First-principles data

## CuNbO<sub>3</sub> [#14], Cu<sub>i</sub>
r2SCAN with HSE06 band edges results
classical barrier for nonradiative electron capture in the +2 charge state: 0.18 eV

## AgBiF<sub>4</sub> [#123], H<sub>i</sub>, under the most favorable growth conditions for the defect
r2SCAN with HSE06 band edges results
defect formation energy at the valence band maximum (q = +1): -0.66 eV

## Sr3MoO6 [P21/c], electrons
HSE06+SOC results
maximum S²σ/τ at 300 K for abs(S) ≥ 100 μV/K: 12 ×10¹⁰ W/(m K² s)

## Ba<sub>4</sub>SbPO [#107], electrons
r2SCAN+SOC results
remark: The undoped crystal's own electrons and holes change the coefficient by 10 μV/K or more up to 10¹⁸ per cm³ at 900 K, and the second set's often at heavier doping and lower temperature too. Those values hang on the gap, and on giving electrons and holes the same relaxation time. r2SCAN usually makes a gap too narrow. HSE06 gives these bands a gap of 1.07 eV
peak thermoelectric power factor per relaxation time at 600 K: 8.9 ×10¹⁰ W/(m K² s)
peak thermoelectric power factor per relaxation time at 900 K: 18 ×10¹⁰ W/(m K² s)